## Ba2Zn6Ge3 (P-62m), (11-21) surface
r2SCAN results
surface energy: 0.7 J/m²